With r2SCAN meta-GGA, we obtain for Li<sub>2</sub>Au<sub>2</sub>SnPbO<sub>4</sub> [C2, monoclinic] an enthalpy of formation of -1.10 eV per atom. Calculations on CaFeMnGe<sub>2</sub> [I-4m2, tetragonal] with HSE06 hybrid DFT yield a lowest zone-center optical phonon frequency (negative if imaginary) of 102.5 cm⁻¹. With DFT (PBEsol), we obtain for Rb2K3LiO2Te [Pmm2] an electron band mass of 0.38 m_e. With BEEF-vdW, we obtain for Ti<sub>3</sub>Mn [Immm, orthorhombic] (at 3 gigapascals) a cell volume per atom of 14.9 Å^3/atom. With PET-MAD-S 1.6 (machine-learned potential), we obtain for MgHgZn<sub>3</sub>Te<sub>5</sub> [R3m, rhombohedral] a C<sub>44</sub> of 15.50 GPa, a polycrystalline Poisson's ratio ν (Hill average) of 0.309, a longitudinal wave speed c<sub>L</sub> in a polycrystal of 3.418 km s⁻¹, a transverse elastic wave velocity in the polycrystal of 1.798 km s⁻¹ and a θ<sub>D</sub> from the mean sound velocity of 190.8 K. Calculations on Ba<sub>2</sub>SrHf<sub>2</sub>O<sub>7</sub> [I4/mmm, tetragonal] with HISS+SOC (remark: doubtful) yield a harmonic mean of the directional hole effective masses of 1.478 m_e. With MACE-MPA-0 (machine-learned potential), we obtain for Hf<sub>2</sub>GaN [R3m, rhombohedral] a C<sub>44</sub> of 86.08 GPa, a polycrystalline Poisson's ratio ν (Hill average) of 0.270, a longitudinal wave speed c<sub>L</sub> in a polycrystal of 4.556 km s⁻¹, a transverse elastic wave velocity in the polycrystal of 2.558 km s⁻¹ and a θ<sub>D</sub> from the mean sound velocity of 339.2 K. Calculations on NiAs-type baria [P6<sub>3</sub>/mmc, hexagonal] (uniaxial [1-100] strain of -1.2%) with r2SCAN meta-GGA yield a cell volume per atom of 20.5 Å^3/atom. With SevenNet-0 (machine-learned potential), we obtain for VCo<sub>3</sub>Al<sub>2</sub> [P4/mmm, tetragonal] an enthalpy of formation of -0.49 eV per atom. With DFT (PBEsol), we obtain for Ni3Sn [P63/mmc] an enthalpy of formation of -0.22 eV per atom. Experiment gives it a formation enthalpy of -93.8 kJ/mol (LT, 298 K). With HSE12, we obtain for VWGe<sub>4</sub> [C2/m, monoclinic] a DOS near E<sub>F</sub> (about ±0.4 eV) of 0.262 states/eV per atom. With DFT (PBEsol), we obtain for Sc<sub>2</sub>CdGa [Fm-3m, cubic] (at the lattice parameters of Sc<sub>2</sub>ZnGa) a lowest zone-center optical phonon frequency (negative if imaginary) of 147.7 cm⁻¹. With EAM (force field), we obtain for WAl<sub>2</sub>Cu [P4/mmm, tetragonal] (remark: doubtful: it relaxed to a cell whose proportions differ from the given one's by over 8%) a cell volume per atom of 16.1 Å^3/atom. Calculations on Sr<sub>3</sub>ZnN<sub>2</sub>O [P4/mmm, tetragonal] with LAK (remark: doubtful) yield an electron band mass of 0.56 m_e. With HSE06 hybrid DFT, we obtain for TaNiCu4 [F-43m] (on the lattice of TaPtCu4) a computed band-gap energy of 0.00 eV. Calculations on Ta<sub>2</sub>Nb<sub>2</sub>GeSi [P4mm, tetragonal] with vdW-DF3-opt1 (remark: doubtful: it includes the strain energy of another functional's geometry) yield an enthalpy of formation of -0.35 eV per atom. Calculations on pyrite-type SiN<sub>2</sub> (uniaxial [111] strain of -1%) with HSE06 hybrid DFT yield a computed minimum direct band gap of 7.346 eV. With DFT-LDA, we obtain for Ga5N4P [Imm2] (remark: doubtful: it includes the strain energy of another functional's geometry) an enthalpy of formation of -0.60 eV per atom. With DFT (PBEsol), we obtain for Cs2Li3At5 [C2/m] (+3.6% biaxial strain in the (100) plane, other dimensions held) a lowest zone-center optical phonon frequency (negative if imaginary) of 18.92 cm⁻¹. With r2SCAN meta-GGA, we obtain for Be<sub>2</sub>Sn<sub>2</sub>P<sub>3</sub>As [C2, monoclinic] (-1.2% (001) biaxial strain) a strain energy per atom of 2.916 meV per atom and a mean in-plane stress σ<sub>∥</sub> (positive = tensile) of -1.938 GPa. Calculations on rhombohedral nickel(III) fluoride [R-3c, rhombohedral] with HSEsol yield a cell volume per atom of 10.8 Å^3/atom. With DFT (PBEsol), we obtain for coloradoite (mercury(II) telluride) a maximum zone-centre vibrational frequency of the computational cell of 132.1 cm⁻¹. With DFT (PBEsol), we obtain for NbOsSb [F-43m, cubic] a polycrystalline Poisson's ratio ν (Hill average) of 0.332, a longitudinal wave speed c<sub>L</sub> in a polycrystal of 5.133 km s⁻¹, a transverse elastic wave velocity in the polycrystal of 2.576 km s⁻¹ and a θ<sub>D</sub> from the mean sound velocity of 319.3 K. Calculations on Bi<sub>3</sub>SbSe<sub>2</sub>Te<sub>4</sub> [R3m, rhombohedral] with HSE06+D3(BJ) yield an enthalpy of formation of -0.27 eV per atom.